DFT results

- Ag4Zn4Al3GaTe12 [P1, no. 1]: r²SCAN (remark: doubtful) hole effective mass (harmonic mean over directions) 0.641 m₀
- NbTeI3 [P2/c, no. 13], two-dimensional crystal, 2L: LDA hole effective mass (harmonic mean over directions) 0.993 m₀
- Pb3Te2Br2 [P-1, no. 2]: LDA (remark: doubtful) hole effective mass (harmonic mean over directions) 0.419 m₀
- Cs4TlCl5 [I4, no. 79]: LDA (remark: doubtful) hole effective mass (harmonic mean over directions) 2.474 m₀
- ordered Rb0.8K0.2F [I4/mmm, no. 139]: HISS+SOC (remark: doubtful) hole effective mass (harmonic mean over directions) 2.758 m₀
- Ga2Se5 [C2/m, no. 12]: LDA hole effective mass (harmonic mean over directions) 0.681 m₀
- FrAt [Pm-3m, no. 221]: PBEsol (remark: doubtful) hole effective mass (harmonic mean over directions) 0.773 m₀
- SrCa5O6 [C2/m, no. 12]: r²SCAN hole effective mass (harmonic mean over directions) 0.887 m₀
- Cu2HgSnSeS3 [Cm, no. 8]: HSE06 hole effective mass (harmonic mean over directions) 0.272 m₀, enthalpy of mixing ΔH_mix from the I-42m end members Cu2HgSnSe4 and Cu2HgSnS4 3.015 meV per atom
- ordered HgSe0.75S0.25 [Pm, no. 6]: LDA hole effective mass (harmonic mean over directions) 0.677 m₀
- GaVO4 [Cmcm, no. 63]: r²SCAN hole effective mass (harmonic mean over directions) 1.792 m₀
- HfSi4Ge2C7 [Cm]: r²SCAN (remark: doubtful) hole effective mass (harmonic mean over directions) 0.836 m₀
- LiFeHfTiO6 [R3, no. 146]: PBEsol (remark: doubtful) hole effective mass (harmonic mean over directions) 3.234 m₀
- SrBe2P2 [I4/mmm, no. 139]: LDA hole effective mass (harmonic mean over directions) 0.191 m₀
- Li2TlI3 [P-4m2]: r2SCAN+rVV10 (remark: doubtful) hole effective mass (harmonic mean over directions) 0.897 m₀
- GaAl2Te3 [C2/m, no. 12]: rVV10 hole effective mass (harmonic mean over directions) 0.312 m₀, polycrystalline shear modulus in the Voigt-Reuss-Hill approximation 13.76 GPa, aggregate Young's modulus Y (VRH) 34.64 GPa, Poisson's ratio (Hill) 0.259
- As2Te2S [C2/m, no. 12]: r2SCAN+D4 (remark: doubtful: the gap is so narrow that the bands may be inverted) hole effective mass (harmonic mean over directions) 0.120 m₀
- Zr2PtS6 [C2/m, no. 12]: LDA (remark: doubtful) hole effective mass (harmonic mean over directions) 1.031 m₀
- NaSc2NbN4 [Fmm2, no. 42]: r²SCAN (remark: doubtful) hole effective mass (harmonic mean over directions) 1.742 m₀
- NaLiScSbS4 [P2/m, no. 10]: HSE06 hole effective mass (harmonic mean over directions) 0.320 m₀, enthalpy of mixing ΔH_mix from the P2/m end members Na2ScSbS4 and Li2ScSbS4 0.044 meV per atom
- Li2MgZrSe4 [P2/m, no. 10]: HSE06 hole effective mass (harmonic mean over directions) 0.445 m₀
- ordered InTe0.75S0.25 [Fmm2, no. 42]: r2SCAN-L (remark: doubtful: the gap is so narrow that the bands may be inverted) hole effective mass (harmonic mean over directions) 0.339 m₀
- ZnSnWO6 [P-31c, no. 163]: r²SCAN (remark: doubtful) hole effective mass (harmonic mean over directions) 3.035 m₀
- HfCrRuAl [F-43m, no. 216]: r²SCAN (remark: doubtful: the gap is so narrow that the bands may be inverted) hole effective mass (harmonic mean over directions) 0.134 m₀
- Mg2Ga2S5 [P-3m1, no. 164], two-dimensional crystal, number of layers: 1: r2SCAN+rVV10 hole effective mass (harmonic mean over directions) 0.594 m₀
- SrBi2HfSO5 [P1, no. 1]: PBEsol hole effective mass (harmonic mean over directions) 0.885 m₀
- SnZrBr6 [C2/m], sheet, 1 layer: MGGAC hole effective mass (harmonic mean over directions) 0.313 m₀
- CsRbAuP [Ama2, no. 40]: BLYP hole effective mass (harmonic mean over directions) 1.227 m₀
- Ba8Pd4TeS3 [C2/m, no. 12]: PBEsol (remark: doubtful: the gap is so narrow that the bands may be inverted) hole effective mass (harmonic mean over directions) 0.167 m₀
- In5Ga3Te4Se4 [Cm, no. 8]: LDA (remark: doubtful: the gap is so narrow that the bands may be inverted) hole effective mass (harmonic mean over directions) 0.262 m₀
- Na2ThP2 [P-3m1, no. 164]: PBEsol (remark: doubtful) hole effective mass (harmonic mean over directions) 1.105 m₀
- Rb3AsS4 [I-43m, no. 217]: WC hole effective mass (harmonic mean over directions) 1.899 m₀